LiPd5As (P4/mmm); r2SCAN meta-GGA; ρ 9.479 g/cc; mean nearest-neighbour distance 2.564 Å; lattice parameter a 3.954 Å; cell length c 6.881 Å; ⟨d_NN⟩ (Li site, 12-fold coordination) 2.778 Å